Computed values

Crystal & System & Method & Remark & Result \\
\hline
C in place of one Rh atom in the top plane of the Rh(111) surface & C relaxes off the site & BEEF-vdW on rescaled rev-vdW-DF2 geometries & the same calculation in rev-vdW-DF2 missed its lab check on pure metals; metastable, as the impurity lies lower away from the site & formation energy of substitutional C at the Rh site with respect to CH₄(g) − 2 H₂(g) and Rh(s) 2.70 eV; seg. energy (ref. like site at depth 4.3 Å, negative favors this site) -0.93 eV \\
substitutional Cl at the Rh site 2.3 Å below the Al/Rh-terminated RhAl(110) surface & - & RPBE on rescaled rev-vdW-DF2 geometries & the same calculation in rev-vdW-DF2 missed its lab check on pure metals; metastable, as the impurity lies over 1 eV lower away from the site & Cl-for-Rh substitutional energy with μ(Cl) = E(HCl, gas) − ½E(H₂, gas) and μ(Rh) = E(solid Rh) per atom 4.94 eV; seg. energy (ref. like site at depth 4.3 Å, negative favors this site) -0.91 eV \\
Si-terminated tetragonal MoSi₂(112) with Pt substituted for one first-layer Si atom & - & rev-vdW-DF2 & this method missed its lab check on pure metals & E_sub (Pt replacing Si, solid Pt and Si as references) 0.51 eV; seg. energy (ref. like site at depth 4.4 Å, negative favors this site) -1.61 eV \\
N in place of one Ti atom 4.2 Å below the TiN(100) surface & N does not stay on-site when relaxed & rev-vdW-DF2 & this method missed its lab check on pure metals; run without spin, though it may be magnetic & reaction energy of N-for-Ti substitution by NH₃ gas, with 3/2 H₂(g) and solid Ti as by-products 7.72 eV \\
Ta in place of one Mo atom 2.1 Å below the Mo(110) surface & - & rev-vdW-DF2 & this method missed its lab check on pure metals & E_sub (Ta replacing Mo, solid Ta and Mo as references) -0.50 eV; seg. energy (ref. like site at depth 4.4 Å, negative favors this site) 0.03 eV \\
Sn in place of one Si atom 4.5 Å below the Si-terminated IrSi(011) surface & axes b < a < c & BEEF-vdW on rescaled rev-vdW-DF2 geometries & the same calculation in rev-vdW-DF2 missed its lab check on pure metals; a whole plane shifted sideways, so it may depend on the slab's size & substitution energy E_sub (Sn from solid α-Sn, Si to solid Si) 1.67 eV \\
Zr substituting for one Si atom at a depth of 3.0 Å in Si-terminated NiSi₂(111) & - & BEEF-vdW on rescaled rev-vdW-DF2 geometries & the same calculation in rev-vdW-DF2 missed its lab check on pure metals & E_sub (Zr replacing Si, solid Zr and Si as references) -0.18 eV; seg. energy (ref. like site at depth 4.6 Å, negative favors this site) -0.34 eV \\
As_Si defect 0.4 Å beneath the Sc-terminated (010) surface of ScSi & axes c < a < b & r²SCAN+rVV10 on rescaled rev-vdW-DF2 geometries & the same calculation in rev-vdW-DF2 missed its lab check on pure metals & reaction energy of As-for-Si substitution by AsH₃ gas, with 3/2 H₂(g) and solid Si as by-products -1.18 eV; seg. energy (ref. like site at depth 5.4 Å, negative favors this site) -0.14 eV \\